Simulation summary

Compound  Symmetry  System  Functional  Remark  Result
Na₃CrO₄  -  (100) surface slab, thickness t ≈ 10 Å (ordered-cell indices)  hybrid DFT (HSE06)  -  largest single-site spin moment (m_max) 0.898 μB
SrCaGe  F4̄3m  -  TASK  -  hole effective mass (harmonic mean over directions) 0.796 m₀
LaRh2PtB  P4/mmm  neutral Pt vacancy, 30-atom cell, from the pure elements  hybrid DFT (HSE06)  doubtful: it includes the strain energy of another functional's geometry  energy of formation 1.55 eV
Au5Cu  Cmmm  (100) surface, 9.8 Å film  PET-OMat-S (machine-learned potential)  -  surface energy per unit area 0.95 J/m2
ScNiPt₃Au  R3m  -  DFT (PBEsol)  -  V/N 15.7 Å³ per atom
PdGa5  I4/mcm  neutral Ga-on-Pd antisite, 24-atom cell  DFT (r2SCAN)  doubtful  electronic density of states near the Fermi level (within about 0.4 eV) 0.271 states/eV per atom
InAlAsSb(110) slab  Pmn2₁  thickness t = 3.7 Å  SCAN+rVV10  -  calculated minimum direct band gap 1.923 eV
Ca₃Mg₇In₄  P1̄  Y on the Ca site (18-fold site), site fraction 1/6  MACE-MPA-0 (machine-learned potential)  -  energy of substitution -0.03 eV
Zr₃TiN₄  Cmmm  neutral N vacancy (next to 2 Ti and 4 Zr), 32-atom host supercell  DFT (PBEsol)  -  electronic density of states near the Fermi level (within about 0.4 eV) 0.358 states/eV per atom
In3GaAl3N7  Cm  -  PET-MAD-S 1.6 (machine-learned potential)  -  formation enthalpy -0.78 eV per atom
BaCdOS(112̄0) slab  P6₃mc  thickness t = 10.4 Å  r²SCAN+D3(BJ)  -  electron affinity (EA) 2.26 eV
Hf₂ZrZnP  Cmc2₁  -  DFT (PBEsol)  -  V/N 18.7 Å³ per atom